DFT results

When Si-N scission by HF with H₃PO₄ (aqueous, SiCN modeled as the cluster Si(CH₃)(OH)₂-NHSiH₃) (3 further explicit waters, etchant at 1 mol/L, its parts already together, associative path) is calculated with PBE0-D3(BJ)/SMD//B3LYP-D4 (remark: this method missed its lab check; the change with temperature is unreliable; ωB97M-V's Si-N barriers are far below those from measured etch rates), the log10(k_Eyring/s⁻¹) per bond at 80 °C with 1 mol/L pre-associated etchant is 6.1 and the log10(k_Eyring/s⁻¹) per bond at 160 °C with 1 mol/L pre-associated etchant is 5.3.
When the aqueous cleavage of the Si-O bond of SiF3-OSiH3 (a cluster model of SiO2) by HF (no further explicit waters, etchant at 1 mol/L, associative path) is calculated with PBE0-D3(BJ)/SMD//B3LYP-D4 (remark: this method missed its lab check; the change with temperature is unreliable), the log10 of the reaction rate per bond in 1/s from the Eyring equation at 80 °C with 1 M etchant is -3.1.
When the aqueous cleavage of the Si-O bond of Si(OH)2-O in the ring Si(OH)2O(SiH2O)2 (a cluster model of strained SiO2) by OH⁻ with N(CH3)4⁺ (3 further explicit waters, etchant at 1 mol/L, its parts already together, associative path) is calculated with LC-ωPBE-D3(BJ)/SMD//B3LYP-D4 (remark: this method missed its lab check; the change with temperature is unreliable), the log10(k_Eyring/s⁻¹) per bond at 80 °C with 1 mol/L pre-associated etchant is 4.5.
We ran r²SCAN-D4/SMD//B3LYP-D4 on the oxidation of the Ge–Si bond in SiGe (modeled by the cluster GeH(SiH₃)₂-SiH₃) by H₂O₂ combined with HCl in aqueous solution (3 further explicit waters, etchant at 1 mol/L, its parts already together, one-step oxidation) (remark: this method missed its lab check; the change with temperature is unreliable; another saddle is lower in this method; ωB97M-V's barriers for Ge and SiGe are far above those from measured etch rates) and found that its log10(k_Eyring/s⁻¹) per bond at 80 °C with 1 mol/L pre-associated etchant is -2.5.